DFT results

compound & space group & system & method & remark & result & observed \\
\hline
RbAgC2 & #123 & - & TM & - & volume 25.9 A^3/atom & - \\
Sr2GaTaO6 & Fm-3m & neutral Sr vacancy, 40-atom cell, from the pure elements & vdW-DF2 & doubtful: it includes the strain energy of another functional's geometry & E_f 8.52 eV & - \\
TiW2Mn & - & film, in (110) orientation,, thickness ~9 Å, Nb replacing the outermost Ti atoms & PBEsol & - & DOS within ~0.2 eV of EF 0.884 states/eV per atom; spin polarisation in the vicinity of the Fermi level -8.15 %; largest atomic spin magnetic moment 1.495 μB & - \\
Ru2InPb3 & #69 & - & r2SCAN+SOC & - & DOS within ~0.4 eV of EF 0.771 states/eV per atom & - \\
MgAg2SnTe4 & I-42m & - & r²SCAN & - & unit-cell parameter a 6.433 Å; lattice parameter c 13.02 Å & - \\
Ti6V6Mn2Cu & #69 & - & r2SCAN+rVV10 & doubtful: it includes the strain energy of another functional's geometry & mixing enthalpy with respect to I4/mmm Ti2V2Mn and I4/mmm Ti2V2Cu 4.962 meV atom⁻¹ & - \\
Ga4Al2N3P3 & #3 & neutral Al vacancy (site 2 of 2), 24-atom simulation cell & M11 & doubtful & net spin magnetisation per cell 0.250 μB; largest atomic spin magnetic moment 0.046 μB & - \\
Sb2OS2(110) surface & #36 & slab thickness = 14.8 Å & mTASK & - & theoretical band gap Eg 2.38 eV & - \\
TaSnSSe3 & #6 & - & rVV10 & - & DOS within ~0.2 eV of EF 0.386 states/eV per atom & - \\
Zr6PdBi2 & P31m & Pb substituting for Bi, 1 in 6 & MS-B86bl & doubtful: it includes the strain energy of another functional's geometry & substitution energy E_sub 0.38 eV & - \\
Hf2Pd & Fd-3m & - & r²SCAN & - & DOS within ~0.4 eV of EF 0.881 states/eV per atom & - \\
MgYSc4Se8 & R3m & S substituting for Se (next to 1 Mg and 3 Sc), 1 in 16 & r²SCAN & - & substitution energy E_sub -0.34 eV & - \\
ordered Mg0.4Zn0.6S0.2Se0.8 & #160 & - & PET-OMat-S (machine-learned potential) & - & formation energy from the elements -0.93 eV/atom & - \\
Zn2SnPbAs2Sb2 & #5 & - & LDA & - & volume 28.0 A^3/atom & - \\
Ca6LaTe8 & #139 & neutral interstitial Te, 30-atom simulation cell & HSE06 & doubtful: a missing or small moment may come from starting with too little spin, or none & DOS within ~0.4 eV of EF 0.144 states/eV per atom & - \\
Cu2HfSe3(110) surface & #12 & slab thickness = 11.2 Å & PBEsol & - & specific surface energy 0.60 J m⁻² & - \\
Au2HgGeS4 & #31 & - & r²SCAN & - & unit-cell parameter a 7.829 Å; length of lattice vector b 7.145 Å; lattice parameter c 6.748 Å; density ρ 6.998 g cm⁻³; ⟨dNN⟩ 2.296 Å; avg. distance from Hg to its 6 NNs 2.798 Å & - \\
Au3Ag4(010) surface & #71 & slab thickness = 8.2 Å & PBEsol & - & specific surface energy 1.17 J m⁻² & - \\
CoPt3 & Pm-3m & Ga substituting for Pt, 1 in 24 & r²SCAN & - & DOS within ~0.4 eV of EF 0.732 states/eV per atom; spin polarisation in the vicinity of the Fermi level -21.82 %; largest atomic spin magnetic moment 2.286 μB & - \\
PbS(11-20) surface & #194 & slab thickness = 12.2 Å & LDA & - & conduction band minimum below the vacuum level 4.02 eV & PbS (Fm-3m): electron affinity = 4.6 eV (300 K) \\
Ga4AlN3P2(100) surface & #5 & slab thickness = 7.7 Å & PBEsol & doubtful: the cells may differ in a second way, such as a distortion that only some of them made, so their differences needn't come from the stated change & theoretical minimum direct energy gap 0.896 eV & - \\
Cu2ZnGeTe4 & #121 & - & SCAN+rVV10 & - & theoretical energy gap between occupied and unoccupied states 0.000 eV & - \\
In2Ga4AlSb7 & #44 & neutral In-on-Sb antisite (next to 1 Al and 3 Ga), 28-atom host supercell, chemical potentials taken from the elemental phases & optPBE-vdW & doubtful: it includes the strain energy of another functional's geometry & E_f 1.35 eV & - \\
Ru4CuAl5 & #123 & - & PBEsol & - & DOS within ~0.2 eV of EF 0.570 states/eV per atom; shear modulus (VRH average) 104.7 GPa; Hill-averaged Young's modulus 266.7 GPa; stiffness matrix element C11 301.1 GPa; stiffness matrix element C12 151.6 GPa; stiffness matrix element C13 134.0 GPa & - \\